Relaxed structures from a DFT study of the ligand transfer F* + Ga(NMe2)3 → NMe2* + GaF(NMe2)2, which hands NMe2 to a top Al atom (originally bonded to 2 O and 2 F) on fluorinated α-Al2O3(0001), with 10.2 F per nm²

They can include metastable forms and reference structures, such as a clean host or a free molecule. Learned potentials proposed many of the starting structures, and made any amorphous part.

A slab (Al56C6F28GaH18N3O70), relaxed in r2SCAN+rVV10 with the first 42 atoms held:
182
Lattice="12.5758 0 0 -6.2879 10.891 0 0 0 27.5" pbc="T T F"
F 8.126 1.446 6.001
F 3.639 3.002 6.001
F -0.848 4.56 6
F 7.23 6.113 6.001
F 2.74 7.672 6
F -1.755 9.225 6
F 6.331 10.783 6
Al 0.031 0.167 7.603
Al 8.114 1.724 7.604
Al 3.624 3.28 7.603
Al -0.867 4.836 7.604
Al 7.217 6.391 7.604
Al 2.726 7.947 7.604
Al -1.766 9.503 7.603
F 8.436 0.029 8.319
F 3.944 1.584 8.319
F -0.547 3.14 8.318
F 7.538 4.697 8.318
F 3.046 6.253 8.318
F -1.445 7.808 8.318
F 6.639 9.364 8.318
O 11.106 0.622 8.385
O 1.325 1.072 8.357
O 6.614 2.178 8.385
O 9.409 2.628 8.357
O 2.123 3.734 8.385
O 4.918 4.184 8.357
O -2.368 5.29 8.385
O 0.427 5.74 8.357
O 5.716 6.846 8.385
O -4.065 7.295 8.357
O 1.225 8.402 8.385
O 4.02 8.852 8.357
O -3.267 9.957 8.384
O -0.472 10.407 8.357
Al 5.508 1.033 9.221
Al 1.017 2.589 9.221
Al 9.102 4.145 9.221
Al 4.61 5.701 9.221
Al 0.118 7.257 9.221
Al -4.372 8.813 9.221
Al 3.712 10.369 9.221
Al 2.661 0.468 9.543
Al 10.75 2.026 9.539
Al 6.255 3.584 9.543
Al 1.767 5.141 9.542
Al -2.73 6.692 9.545
Al 5.356 8.247 9.545
Al 0.867 9.804 9.539
O 4.287 0.107 10.472
O 6.81 0.524 10.487
O 9.612 0.904 10.464
O -0.199 1.665 10.469
O 2.322 2.08 10.489
O 5.118 2.453 10.468
O 7.882 3.222 10.468
O 10.408 3.639 10.486
O 0.631 4.012 10.464
O 3.391 4.775 10.467
O 5.917 5.189 10.49
O 8.708 5.567 10.472
O -1.102 6.335 10.466
O 1.424 6.753 10.486
O 4.222 7.121 10.466
O 6.983 7.89 10.472
O -3.069 8.305 10.491
O -0.27 8.681 10.468
O 2.489 9.451 10.457
O 5.02 9.866 10.48
O -4.76 10.235 10.474
Al 0.014 0.005 11.297
Al 8.099 1.566 11.284
Al 3.609 3.124 11.29
Al -0.879 4.68 11.286
Al 7.193 6.236 11.313
Al 2.714 7.796 11.3
Al -1.782 9.34 11.293
Al 5.374 1.028 11.817
Al 0.888 2.586 11.816
Al 8.967 4.146 11.817
Al 4.474 5.698 11.834
Al -0.005 7.252 11.82
Al -4.518 8.805 11.833
Al 3.585 10.368 11.808
O 8.361 0.142 12.64
O 11.157 0.52 12.624
O 6.668 2.064 12.621
O 9.193 2.487 12.646
O -0.624 3.253 12.641
O 2.172 3.622 12.632
O 4.694 4.03 12.65
O -2.323 5.185 12.628
O 0.206 5.6 12.646
O 2.96 6.36 12.64
O 5.771 6.721 12.63
O 1.275 8.291 12.632
O 3.791 8.734 12.615
O -3.222 9.85 12.647
O 1.108 0.929 12.658
O 3.859 1.683 12.657
O 7.459 4.8 12.668
O 8.287 7.151 12.657
O -1.522 7.92 12.652
O 6.55 9.468 12.668
O -0.697 10.267 12.658
Al 2.725 0.565 13.587
Al 10.822 2.128 13.566
Al 6.324 3.67 13.574
Al 1.856 5.245 13.601
Al -2.67 6.796 13.568
Al 5.38 8.326 13.626
Al 0.947 9.895 13.559
Al 12.462 0.003 13.884
Al 7.985 1.553 13.869
Al 3.467 3.115 13.878
Al -1.007 4.685 13.869
Al 7.018 6.208 13.924
Al 2.613 7.778 13.905
Al -1.907 9.34 13.89
O 6.878 0.411 14.723
F 5.07 2.506 14.748
O 10.47 3.537 14.726
O 1.474 6.648 14.74
F 4.172 7.37 14.673
O -3.008 8.198 14.738
F 9.541 1.011 14.802
O -0.414 1.527 14.753
O 2.374 1.971 14.763
O 7.673 3.055 14.76
F 0.565 4.145 14.759
O 3.179 4.61 14.784
O 5.96 5.031 14.782
F 8.629 5.674 14.824
O -1.325 6.188 14.763
O 6.768 7.738 14.77
F -0.348 8.795 14.811
O 2.263 9.309 14.757
O 5.077 9.786 14.755
F -4.83 10.34 14.829
O -2.213 10.848 14.804
Al 5.39 0.875 15.495
Al 0.856 2.467 15.491
Al 8.964 3.987 15.48
Al -0.028 7.099 15.498
Al -4.519 8.632 15.5
Al 3.564 10.195 15.504
Al 4.52 5.123 15.838
F 4.644 3.707 16.873
F 4.398 6.321 16.961
F 0.664 2.911 17.053
F 8.909 4.178 17.106
F -0.074 7.408 17.106
F -4.478 8.818 17.125
F 3.476 10.501 17.112
H 2.714 0.349 17.202
H 7.733 0.822 17.212
N 5.604 1.052 17.346
H 7.16 2.515 17.276
C 7.002 1.505 17.649
H -0.04 9.92 17.623
H -1.805 10.143 17.686
H 1.172 0.758 17.958
C -0.845 10.582 17.953
C 2.242 0.608 18.154
Ga 4.497 2.406 18.412
H 6.416 4.657 18.353
H 7.151 1.522 18.73
N 2.827 1.799 18.716
H -3.968 10.622 18.809
H -0.793 10.651 19.043
C 6.423 4.347 19.397
H 1.044 2.634 19.45
H 7.435 3.98 19.628
N 5.403 3.358 19.66
C 2.045 2.364 19.801
H 6.252 5.247 20.002
H 2.522 3.266 20.186
H 1.934 1.655 20.635
C 5.358 2.953 21.049
H 4.583 2.2 21.212
H 6.315 2.528 21.391
H 5.133 3.808 21.701

A slab (Al56C6F28GaH18N3O70), relaxed in r2SCAN+rVV10 with the first 42 atoms held:
182
Lattice="12.5758 0 0 -6.2879 10.891 0 0 0 27.5" pbc="T T F"
F 8.126 1.446 6.001
F 3.639 3.002 6.001
F -0.848 4.56 6
F 7.23 6.113 6.001
F 2.74 7.672 6
F -1.755 9.225 6
F 6.331 10.783 6
Al 0.031 0.167 7.603
Al 8.114 1.724 7.604
Al 3.624 3.28 7.603
Al -0.867 4.836 7.604
Al 7.217 6.391 7.604
Al 2.726 7.947 7.604
Al -1.766 9.503 7.603
F 8.436 0.029 8.319
F 3.944 1.584 8.319
F -0.547 3.14 8.318
F 7.538 4.697 8.318
F 3.046 6.253 8.318
F -1.445 7.808 8.318
F 6.639 9.364 8.318
O 11.106 0.622 8.385
O 1.325 1.072 8.357
O 6.614 2.178 8.385
O 9.409 2.628 8.357
O 2.123 3.734 8.385
O 4.918 4.184 8.357
O -2.368 5.29 8.385
O 0.427 5.74 8.357
O 5.716 6.846 8.385
O -4.065 7.295 8.357
O 1.225 8.402 8.385
O 4.02 8.852 8.357
O -3.267 9.957 8.384
O -0.472 10.407 8.357
Al 5.508 1.033 9.221
Al 1.017 2.589 9.221
Al 9.102 4.145 9.221
Al 4.61 5.701 9.221
Al 0.118 7.257 9.221
Al -4.372 8.813 9.221
Al 3.712 10.369 9.221
Al 2.661 0.468 9.544
Al 10.75 2.026 9.539
Al 6.255 3.584 9.542
Al 1.767 5.141 9.542
Al -2.73 6.692 9.545
Al 5.356 8.247 9.546
Al 0.868 9.804 9.54
O 4.287 0.107 10.472
O 6.81 0.524 10.487
O 9.612 0.904 10.464
O -0.199 1.665 10.469
O 2.323 2.08 10.489
O 5.118 2.452 10.468
O 7.882 3.222 10.467
O 10.408 3.639 10.485
O 0.631 4.011 10.464
O 3.391 4.775 10.467
O 5.917 5.189 10.49
O 8.708 5.567 10.472
O -1.102 6.335 10.466
O 1.424 6.753 10.485
O 4.222 7.121 10.466
O 6.983 7.89 10.472
O -3.069 8.305 10.491
O -0.271 8.681 10.468
O 2.489 9.451 10.457
O 5.02 9.865 10.48
O -4.761 10.235 10.474
Al 0.014 0.005 11.298
Al 8.099 1.566 11.284
Al 3.608 3.124 11.29
Al -0.878 4.68 11.286
Al 7.193 6.236 11.313
Al 2.714 7.796 11.301
Al -1.783 9.34 11.294
Al 5.374 1.028 11.817
Al 0.888 2.586 11.816
Al 8.967 4.146 11.818
Al 4.474 5.698 11.834
Al -0.005 7.252 11.82
Al -4.518 8.805 11.833
Al 3.585 10.368 11.809
O 8.361 0.142 12.64
O 11.157 0.52 12.623
O 6.667 2.064 12.621
O 9.192 2.487 12.646
O -0.624 3.253 12.64
O 2.172 3.622 12.632
O 4.694 4.03 12.65
O -2.324 5.184 12.627
O 0.206 5.601 12.646
O 2.959 6.36 12.639
O 5.771 6.721 12.63
O 1.274 8.291 12.632
O 3.791 8.734 12.615
O -3.222 9.85 12.647
O 1.108 0.929 12.658
O 3.858 1.683 12.657
O 7.459 4.8 12.667
O 8.287 7.151 12.657
O -1.522 7.92 12.652
O 6.55 9.468 12.668
O -0.698 10.267 12.658
Al 2.724 0.565 13.588
Al 10.822 2.128 13.566
Al 6.324 3.67 13.574
Al 1.855 5.245 13.6
Al -2.67 6.796 13.568
Al 5.379 8.326 13.626
Al 0.947 9.894 13.559
Al 12.461 0.002 13.885
Al 7.985 1.553 13.869
Al 3.467 3.115 13.878
Al -1.007 4.685 13.869
Al 7.019 6.208 13.924
Al 2.613 7.778 13.905
Al -1.907 9.34 13.891
O 6.878 0.411 14.723
F 5.069 2.506 14.748
O 10.471 3.536 14.726
O 1.473 6.648 14.74
F 4.172 7.369 14.673
O -3.008 8.198 14.739
F 9.54 1.011 14.802
O -0.414 1.527 14.753
O 2.373 1.971 14.764
O 7.673 3.055 14.76
F 0.566 4.146 14.755
O 3.179 4.61 14.784
O 5.96 5.032 14.781
F 8.629 5.675 14.824
O -1.325 6.187 14.763
O 6.767 7.738 14.77
F -0.349 8.794 14.811
O 2.263 9.308 14.757
O 5.077 9.786 14.755
F -4.831 10.339 14.83
O -2.213 10.848 14.804
Al 5.39 0.875 15.495
Al 0.854 2.468 15.491
Al 8.965 3.987 15.479
Al -0.028 7.098 15.499
Al -4.519 8.632 15.5
Al 3.563 10.196 15.505
Al 4.52 5.125 15.836
F 4.649 3.71 16.871
F 0.65 2.926 17.048
F 4.395 6.322 16.961
F 8.911 4.179 17.106
F -0.075 7.408 17.107
F -4.479 8.817 17.126
F 3.472 10.5 17.113
H 2.72 0.347 17.196
H 7.735 0.83 17.211
N 5.605 1.054 17.346
H 7.157 2.52 17.271
C 7.003 1.511 17.646
H -0.04 9.92 17.615
H -1.804 10.148 17.703
H 1.171 0.763 17.935
C -0.839 10.585 17.956
C 2.24 0.615 18.141
Ga 4.495 2.409 18.406
H 6.407 4.667 18.355
H 7.153 1.531 18.727
N 2.82 1.81 18.698
H -3.978 10.634 18.806
H -0.768 10.655 19.045
H 1.034 2.632 19.438
C 6.418 4.35 19.397
H 7.43 3.979 19.621
N 5.396 3.363 19.658
C 2.04 2.373 19.785
H 6.252 5.247 20.008
H 2.51 3.282 20.162
H 1.94 1.667 20.624
C 5.359 2.945 21.043
H 4.579 2.198 21.205
H 6.315 2.511 21.374
H 5.145 3.796 21.704

A slab (Al56C6F28GaH18N3O70), relaxed in r2SCAN+rVV10 with the first 42 atoms held:
182
Lattice="12.5758 0 0 -6.2879 10.891 0 0 0 27.5" pbc="T T F"
F 8.126 1.446 6.001
F 3.639 3.002 6.001
F -0.848 4.56 6
F 7.23 6.113 6.001
F 2.74 7.672 6
F -1.755 9.225 6
F 6.331 10.783 6
Al 0.031 0.167 7.603
Al 8.114 1.724 7.604
Al 3.624 3.28 7.603
Al -0.867 4.836 7.604
Al 7.217 6.391 7.604
Al 2.726 7.947 7.604
Al -1.766 9.503 7.603
F 8.436 0.029 8.319
F 3.944 1.584 8.319
F -0.547 3.14 8.318
F 7.538 4.697 8.318
F 3.046 6.253 8.318
F -1.445 7.808 8.318
F 6.639 9.364 8.318
O 11.106 0.622 8.385
O 1.325 1.072 8.357
O 6.614 2.178 8.385
O 9.409 2.628 8.357
O 2.123 3.734 8.385
O 4.918 4.184 8.357
O -2.368 5.29 8.385
O 0.427 5.74 8.357
O 5.716 6.846 8.385
O -4.065 7.295 8.357
O 1.225 8.402 8.385
O 4.02 8.852 8.357
O -3.267 9.957 8.384
O -0.472 10.407 8.357
Al 5.508 1.033 9.221
Al 1.017 2.589 9.221
Al 9.102 4.145 9.221
Al 4.61 5.701 9.221
Al 0.118 7.257 9.221
Al -4.372 8.813 9.221
Al 3.712 10.369 9.221
Al 2.664 0.47 9.543
Al 10.746 2.025 9.543
Al 6.255 3.58 9.544
Al 1.765 5.137 9.542
Al -2.728 6.693 9.544
Al 5.358 8.25 9.542
Al 0.865 9.806 9.542
O 4.287 0.111 10.468
O 6.814 0.526 10.486
O 9.609 0.899 10.466
O -0.202 1.665 10.469
O 2.32 2.082 10.489
O 5.118 2.457 10.467
O 7.881 3.223 10.469
O 10.407 3.638 10.486
O 0.628 4.011 10.467
O 3.391 4.776 10.469
O 5.914 5.193 10.487
O 8.711 5.568 10.469
O -1.102 6.332 10.468
O 1.423 6.748 10.486
O 4.221 7.123 10.464
O 6.985 7.891 10.468
O -3.067 8.306 10.491
O -0.271 8.676 10.464
O 2.491 9.445 10.464
O 5.018 9.861 10.486
O -4.761 10.235 10.468
Al 0.016 0.009 11.294
Al 8.098 1.566 11.301
Al 3.608 3.12 11.3
Al -0.884 4.675 11.291
Al 7.199 6.235 11.296
Al 2.709 7.79 11.288
Al -1.779 9.346 11.299
Al 5.374 1.029 11.827
Al 0.889 2.582 11.822
Al 8.962 4.14 11.824
Al 4.478 5.696 11.817
Al -0.017 7.254 11.818
Al -4.501 8.814 11.823
Al 3.576 10.367 11.816
O 11.153 0.513 12.626
O 3.863 1.707 12.646
O 6.656 2.068 12.63
O 9.188 2.481 12.641
O 2.171 3.627 12.634
O -2.327 5.184 12.63
O 0.201 5.597 12.649
O 2.964 6.361 12.64
O 5.765 6.736 12.624
O 1.27 8.292 12.626
O 3.793 8.713 12.638
O -3.219 9.854 12.639
O -0.693 10.255 12.631
O 8.356 0.137 12.652
O 1.106 0.927 12.658
O -0.626 3.25 12.651
O 4.696 4.047 12.659
O 7.449 4.813 12.653
O 8.29 7.158 12.656
O -1.522 7.922 12.656
O 6.56 9.472 12.654
Al 2.757 0.579 13.594
Al 10.802 2.124 13.567
Al 6.314 3.678 13.589
Al 1.834 5.236 13.569
Al -2.659 6.806 13.575
Al 5.413 8.344 13.574
Al 0.925 9.903 13.571
Al 12.462 0.005 13.883
Al 7.937 1.544 13.905
Al 3.486 3.116 13.903
Al -1.021 4.675 13.88
Al 7.062 6.223 13.889
Al 2.579 7.785 13.877
Al -1.901 9.374 13.903
O 6.832 0.381 14.719
O 2.353 1.985 14.736
O 7.679 3.1 14.713
O 10.458 3.529 14.731
O 1.476 6.64 14.726
F 4.157 7.246 14.74
O -3.012 8.214 14.742
O 5.064 9.757 14.73
O 4.116 0.012 14.751
F 9.52 1.01 14.814
O -0.438 1.516 14.761
F 5.016 2.574 14.833
F 0.541 4.132 14.808
O 3.164 4.633 14.772
O 5.955 5.093 14.761
F 8.63 5.686 14.816
O -1.328 6.185 14.764
O 6.754 7.739 14.758
F -0.348 8.773 14.817
O 2.27 9.29 14.762
F -4.845 10.338 14.831
Al 0.846 2.442 15.491
Al 8.953 3.983 15.498
Al 4.446 5.549 15.527
Al -0.025 7.085 15.499
Al -4.529 8.639 15.495
Al 3.561 10.206 15.498
Al 5.422 0.9 15.711
F 6.593 1.831 16.748
H 2.585 0.161 16.97
F 0.816 2.705 17.107
F 8.965 4.236 17.113
F 4.282 6.111 17.053
F -0.024 7.308 17.119
F -4.544 8.823 17.122
F 3.555 10.447 17.114
H -1.995 9.314 17.218
N 4.627 0.512 17.442
H 2.982 1.827 17.442
C 3.192 0.778 17.633
H -0.316 9.759 17.603
C -1.364 9.996 17.795
H 6.964 4.253 18.315
Ga 5.682 1.811 18.519
N 4.986 3.53 18.537
H 1.491 10.642 18.501
H 2.892 0.543 18.659
H 5.746 5.491 18.659
C 6.06 4.469 18.886
H -1.552 9.811 18.856
H 2.972 3.159 19.089
H 3.451 4.856 19.06
C 3.789 3.846 19.312
C 7.778 0.081 19.54
H 8.792 0.452 19.746
N 6.789 1.109 19.767
H 6.322 4.438 19.955
H 1.323 10.092 20.178
H 3.965 3.823 20.4
C 6.865 1.69 21.09
H 6.098 2.455 21.224
H 7.843 2.158 21.275
H 6.712 0.93 21.87

A slab (Al56C2F27H6NO70), relaxed in r2SCAN+rVV10 with the first 42 atoms held:
162
Lattice="12.5758 0 0 -6.2879 10.891 0 0 0 27.5" pbc="T T F"
F 8.126 1.446 6.001
F 3.639 3.002 6.001
F -0.848 4.56 6
F 7.23 6.113 6.001
F 2.74 7.672 6
F -1.755 9.225 6
F 6.331 10.783 6
Al 0.031 0.167 7.603
Al 8.114 1.724 7.604
Al 3.624 3.28 7.603
Al -0.867 4.836 7.604
Al 7.217 6.391 7.604
Al 2.726 7.947 7.604
Al -1.766 9.503 7.603
F 8.436 0.029 8.319
F 3.944 1.584 8.319
F -0.547 3.14 8.318
F 7.538 4.697 8.318
F 3.046 6.253 8.318
F -1.445 7.808 8.318
F 6.639 9.364 8.318
O 11.106 0.622 8.385
O 1.325 1.072 8.357
O 6.614 2.178 8.385
O 9.409 2.628 8.357
O 2.123 3.734 8.385
O 4.918 4.184 8.357
O -2.368 5.29 8.385
O 0.427 5.74 8.357
O 5.716 6.846 8.385
O -4.065 7.295 8.357
O 1.225 8.402 8.385
O 4.02 8.852 8.357
O -3.267 9.957 8.384
O -0.472 10.407 8.357
Al 5.508 1.033 9.221
Al 1.017 2.589 9.221
Al 9.102 4.145 9.221
Al 4.61 5.701 9.221
Al 0.118 7.257 9.221
Al -4.372 8.813 9.221
Al 3.712 10.369 9.221
Al 2.663 0.47 9.542
Al 10.747 2.026 9.542
Al 6.256 3.581 9.543
Al 1.764 5.137 9.543
Al -2.727 6.693 9.543
Al 5.357 8.249 9.542
Al 0.866 9.805 9.542
O 4.289 0.11 10.466
O 6.814 0.525 10.486
O 9.611 0.9 10.467
O -0.203 1.667 10.468
O 2.32 2.083 10.487
O 5.119 2.456 10.465
O 7.883 3.223 10.467
O 10.407 3.638 10.488
O 0.627 4.012 10.468
O 3.39 4.778 10.467
O 5.915 5.194 10.488
O 8.712 5.567 10.469
O -1.101 6.333 10.469
O 1.423 6.749 10.488
O 4.221 7.124 10.467
O 6.984 7.889 10.469
O -3.068 8.304 10.487
O -0.271 8.678 10.466
O 2.493 9.445 10.467
O 5.017 9.861 10.488
O -4.763 10.235 10.466
Al 0.015 0.011 11.295
Al 8.098 1.566 11.295
Al 3.608 3.122 11.296
Al -0.884 4.677 11.296
Al 7.2 6.232 11.297
Al 2.709 7.79 11.294
Al -1.782 9.346 11.294
Al 5.376 1.031 11.822
Al 0.886 2.587 11.821
Al 8.966 4.142 11.823
Al 4.478 5.698 11.82
Al -0.014 7.254 11.82
Al -4.506 8.808 11.82
Al 3.58 10.366 11.82
O 8.358 0.139 12.649
O 11.153 0.515 12.63
O 1.101 0.929 12.65
O 3.861 1.699 12.64
O 6.666 2.071 12.622
O 2.17 3.628 12.631
O 4.694 4.046 12.647
O -2.322 5.182 12.632
O 5.763 6.738 12.631
O 1.272 8.294 12.627
O 3.798 8.709 12.65
O -3.221 9.849 12.623
O -0.695 10.264 12.644
O 9.188 2.486 12.65
O -0.625 3.252 12.654
O 7.455 4.804 12.657
O 0.204 5.597 12.652
O 2.966 6.363 12.651
O 8.288 7.151 12.652
O -1.525 7.919 12.65
O 6.559 9.474 12.654
Al 2.734 0.574 13.573
Al 10.812 2.127 13.579
Al 6.311 3.672 13.592
Al 1.832 5.237 13.579
Al -2.66 6.796 13.578
Al 5.422 8.348 13.581
Al 0.93 9.909 13.579
Al 12.458 0.006 13.89
Al 7.963 1.562 13.887
Al 3.487 3.115 13.892
Al -1.015 4.676 13.891
Al 7.069 6.226 13.891
Al 2.576 7.785 13.886
Al -1.916 9.348 13.887
O 6.863 0.422 14.727
O 2.368 1.978 14.729
O 10.454 3.534 14.737
O 5.961 5.09 14.74
O 1.469 6.645 14.734
O -3.021 8.201 14.732
O 5.061 9.756 14.739
O -2.228 10.865 14.748
F 9.534 1.014 14.805
O -0.425 1.522 14.763
F 5.051 2.57 14.773
O 7.663 3.076 14.763
F 0.547 4.124 14.816
O 3.169 4.633 14.764
F 8.634 5.68 14.815
O -1.321 6.191 14.765
F 4.144 7.238 14.802
O 6.764 7.744 14.765
F -0.347 8.795 14.797
O 2.27 9.298 14.761
F -4.845 10.348 14.81
Al 0.87 2.428 15.51
Al 8.951 3.984 15.514
Al 4.459 5.544 15.513
Al -0.031 7.107 15.513
Al -4.52 8.656 15.512
Al 3.557 10.211 15.51
Al 5.368 0.821 15.576
F 0.884 2.659 17.124
F 8.922 4.217 17.127
F 4.44 5.825 17.119
F -0.044 7.387 17.118
F -4.519 8.93 17.119
F 3.517 10.479 17.118
N 5.359 0.944 17.316
H 3.264 0.746 17.48
H 7.454 1.111 17.51
C 4.141 0.916 18.111
C 6.552 1.122 18.128
H 3.986 1.861 18.648
H 6.533 2.073 18.674
H 4.173 0.109 18.852
H 6.653 0.313 18.861

A molecule (C4FGaH12N2), relaxed in r2SCAN+rVV10:
20
C4FGaH12N2
F 0.646 -2.477 -0.094
Ga 0.203 -0.776 -0.03
N -1.511 -0.522 0.434
C -2.403 -1.65 0.606
C -2.152 0.755 0.649
H -1.87 -2.586 0.443
H -3.243 -1.605 -0.1
H -2.825 -1.668 1.62
H -2.587 0.813 1.656
H -2.966 0.925 -0.069
H -1.442 1.575 0.549
N 1.565 0.315 -0.443
C 1.501 1.755 -0.537
C 2.888 -0.221 -0.694
H 1.825 2.1 -1.528
H 2.15 2.238 0.206
H 0.485 2.117 -0.38
H 3.238 0.051 -1.699
H 2.88 -1.307 -0.618
H 3.618 0.171 0.027
